Computed values

Q: What does RPBE//r2SCAN+rVV10 give for the ligand transfer O* + BBr3 → O-BBr2* + Br*, which hands Br to a top Al atom (originally bonded to 3 O) on bare alpha-Al2O3(0001) (surface unit cell of 1.37 nm²) (remark: not checked against measurements)?
A: The activation barrier (from the adsorbed state) is 0.06 eV, the transition-state energy (relative to the separated reactants) is 0.41 eV, the reverse barrier is 2.70 eV and the overall barrier (largest rise from any state to a later one) is 0.41 eV.

Task: estimate the RPBE//r2SCAN+rVV10 result for the etch step *Al + *Br → AlBr(g) (the Al is an adatom, and takes Br from the terrace) on NiAl(110) with 1.1 Br per nm² on its terrace (0.92 nm² cell) (remark: not checked against measurements; a higher saddle may lie on the way).
Answer: activation barrier 0.01 eV, reverse barrier (from the adsorbed products) 1.31 eV and overall barrier (largest rise from any state to a later one, desorption included) 1.97 eV